Computed values

Within r2SCAN, AgSiF6 (space group #2) is found to have a G of 19.3 GPa, a Young's modulus of 48.7 GPa, a Poisson's coefficient ν of 0.26, a volumetric mass density of 4.30 g/cc, a bulk modulus of 31.7 GPa and an elastic anisotropy index Aᵁ of 5.8. CrSn3(PO4)6 (space group #146) was studied in r2SCAN, where its G equals 37.7 GPa, its Young's modulus equals 93.7 GPa, its Poisson's coefficient ν equals 0.24, its volumetric mass density equals 3.58 g/cc, its bulk modulus equals 60.6 GPa and its elastic anisotropy index Aᵁ equals 0.50. V2CrNi9 (space group P4/mmm) was studied in r2SCAN, where its G equals 106 GPa, its Young's modulus equals 274 GPa, its Poisson's coefficient ν equals 0.29, its volumetric mass density equals 8.59 g/cc, its bulk modulus equals 219 GPa and its elastic anisotropy index Aᵁ equals 0.67. Within r2SCAN, FeNi6As (iron nickel arsenide) (space group #123) is found to have a G of 81.1 GPa, a Young's modulus of 214 GPa, a Poisson's coefficient ν of 0.32, a volumetric mass density of 9.05 g/cc, a bulk modulus of 196 GPa and an elastic anisotropy index Aᵁ of 0.24. Y3Mg3Ag2Ga (space group P-62m) was studied in r2SCAN, where its G equals 18.5 GPa, its Young's modulus equals 50.5 GPa, its Poisson's coefficient ν equals 0.36, its volumetric mass density equals 4.95 g/cc, its bulk modulus equals 61.9 GPa and its elastic anisotropy index Aᵁ equals 12. LaFeN2 (lanthanum iron nitride) (space group #152) was studied in r2SCAN, where its G equals 64.4 GPa, its Young's modulus equals 167 GPa, its Poisson's coefficient ν equals 0.30, its volumetric mass density equals 6.26 g/cc, its bulk modulus equals 136 GPa and its elastic anisotropy index Aᵁ equals 0.03. intermetallic ScNiZnAl (space group #216) was studied in r2SCAN, where its G equals 53.3 GPa, its Young's modulus equals 139 GPa, its Poisson's coefficient ν equals 0.31, its volumetric mass density equals 5.56 g/cc, its bulk modulus equals 120 GPa and its elastic anisotropy index Aᵁ equals 0.90. Pd3AuAs8 (space group R-3) was studied in r2SCAN, where its G equals 57.2 GPa, its Young's modulus equals 148 GPa, its Poisson's coefficient ν equals 0.29, its volumetric mass density equals 8.24 g/cc, its bulk modulus equals 117 GPa and its elastic anisotropy index Aᵁ equals 0.67. LaCo2GeP (space group #107) was studied in r2SCAN, where its G equals 73.0 GPa, its Young's modulus equals 180 GPa, its Poisson's coefficient ν equals 0.23, its volumetric mass density equals 7.33 g/cc, its bulk modulus equals 107 GPa and its elastic anisotropy index Aᵁ equals 0.84. Sc2Fe6Ge3 (scandium iron germanide) (space group #189) was studied in r2SCAN, where its G equals 43.5 GPa, its Young's modulus equals 115 GPa, its Poisson's coefficient ν equals 0.33, its volumetric mass density equals 6.49 g/cc, its bulk modulus equals 111 GPa and its elastic anisotropy index Aᵁ equals 1.2. Within r2SCAN, Y2CuAuSi2 (space group P-6m2) is found to have a G of 52.9 GPa, a Young's modulus of 136 GPa, a Poisson's coefficient ν of 0.28, a volumetric mass density of 6.93 g/cc, a bulk modulus of 98.7 GPa and an elastic anisotropy index Aᵁ of 0.55. Y6BiAs3Se2 (space group #12) was studied in r2SCAN+rVV10, where its G equals 51.5 GPa, its Young's modulus equals 127 GPa, its Poisson's coefficient ν equals 0.23, its volumetric mass density equals 6.15 g/cc, its bulk modulus equals 79.0 GPa and its elastic anisotropy index Aᵁ equals 0.80. xanthiosite (Ni3(AsO4)2) was studied in r2SCAN+U, where its G equals 69.5 GPa, its Young's modulus equals 178 GPa, its Poisson's coefficient ν equals 0.28, its volumetric mass density equals 5.35 g/cc, its bulk modulus equals 134 GPa and its elastic anisotropy index Aᵁ equals 0.04. Experimentally, Ni3(AsO4)2 (P21/c) has a density of 5.37 g/cm³ (monoclinic). Within r2SCAN, intermetallic Ba5Ga2Al3Sn (space group #187) is found to have a G of 22.6 GPa, a Young's modulus of 55.4 GPa, a Poisson's coefficient ν of 0.23, a volumetric mass density of 4.90 g/cc, a bulk modulus of 33.8 GPa and an elastic anisotropy index Aᵁ of 0.00. intermetallic La2Zn3Al5 (space group #115) was studied in r2SCAN, where its G equals 49.8 GPa, its Young's modulus equals 123 GPa, its Poisson's coefficient ν equals 0.23, its volumetric mass density equals 5.01 g/cc, its bulk modulus equals 76.7 GPa and its elastic anisotropy index Aᵁ equals 0.36. ZnSO4 (space group Cmcm) was studied in r2SCAN, where its G equals 44.4 GPa, its Young's modulus equals 112 GPa, its Poisson's coefficient ν equals 0.26, its volumetric mass density equals 4.03 g/cc, its bulk modulus equals 74.3 GPa and its elastic anisotropy index Aᵁ equals 0.32. Experiment gives ZnSO4 (zinkosite, Pnma) a density of 3.883 g/cm³ (298 K). VCoGe (space group F-43m) was studied in r2SCAN, where its G equals 99.8 GPa, its Young's modulus equals 256 GPa, its Poisson's coefficient ν equals 0.28, its volumetric mass density equals 7.41 g/cc, its bulk modulus equals 194 GPa and its elastic anisotropy index Aᵁ equals 0.01. C14H12N2O4Pb (space group #2) was studied in r2SCAN+rVV10, where its G equals 7.5 GPa, its Young's modulus equals 19.5 GPa, its Poisson's coefficient ν equals 0.31, its volumetric mass density equals 2.47 g/cc, its bulk modulus equals 15.2 GPa and its elastic anisotropy index Aᵁ equals 2.8. Y4CuGe8 (space group Pmm2) was studied in r2SCAN, where its G equals 53.0 GPa, its Young's modulus equals 131 GPa, its Poisson's coefficient ν equals 0.24, its volumetric mass density equals 6.24 g/cc, its bulk modulus equals 82.4 GPa and its elastic anisotropy index Aᵁ equals 0.28. BaW2O6 (barium tungsten oxide) (space group #12) was studied in r2SCAN+U, where its G equals 32.3 GPa, its Young's modulus equals 86.6 GPa, its Poisson's coefficient ν equals 0.34, its volumetric mass density equals 7.08 g/cc, its bulk modulus equals 82.7 GPa and its elastic anisotropy index Aᵁ equals 1.9. ScTaV2O6 (scandium tantalum vanadium oxide) (space group #146) was studied in r2SCAN+U, where its G equals 75.8 GPa, its Young's modulus equals 199 GPa, its Poisson's coefficient ν equals 0.31, its volumetric mass density equals 6.24 g/cc, its bulk modulus equals 179 GPa and its elastic anisotropy index Aᵁ equals 0.13. Within r2SCAN, intermetallic La3AuGa2 (space group #123) is found to have a G of 17.2 GPa, a Young's modulus of 47.1 GPa, a Poisson's coefficient ν of 0.37, a volumetric mass density of 7.76 g/cc, a bulk modulus of 58.6 GPa and an elastic anisotropy index Aᵁ of 3.6. Within r2SCAN, Sc4AgIn3 (space group P4/mmm) is found to have a G of 35.9 GPa, a Young's modulus of 92.9 GPa, a Poisson's coefficient ν of 0.29, a volumetric mass density of 6.03 g/cc, a bulk modulus of 74.8 GPa and an elastic anisotropy index Aᵁ of 1.9. Within r2SCAN, Sc2Zn16Ge (scandium zinc germanide) (space group #160) is found to have a G of 57.6 GPa, a Young's modulus of 144 GPa, a Poisson's coefficient ν of 0.25, a volumetric mass density of 6.98 g/cc, a bulk modulus of 94.9 GPa and an elastic anisotropy index Aᵁ of 0.09.